DFT results

| Formula | Case | Method | Calculated electronic band gap [eV] |
|---|---|---|---|
| monoclinic Ba2BiSbO6 | 1/1 superlattice | DFT-PBEsol | 1.74 |